First-principles data

* Li2MnN2H2 (Ibam): r2SCAN+rVV10 calculated band gap 2.1 eV
* P4S5 (P21/m): r2SCAN+D4 formation energy -0.2 eV per atom; vs expt.: P4S5 (P21): formation enthalpy = -72.8 kcal/mol (298 K)
* Mo₂LiNS₃ (Pm): r2SCAN+rVV10 volume 15 Å³ per atom
* Ta8CoTe (P4/nmm): r2SCAN+rVV10 formation energy -0.1 eV per atom
* HfScAcBaO₆ (P1̄): DFT (r2SCAN) volume 14 Å³ per atom
* Cs₂ZrP₂O₈ (P3̄m1): r2SCAN+rVV10 volume 18 Å³ per atom
* Pb₂CsBr₄Cl (I4/mcm): hybrid DFT (HSE06) calculated band gap 4.2 eV
* In2Bi (P63/mmc): DFT (r2SCAN) bulk modulus 41 GPa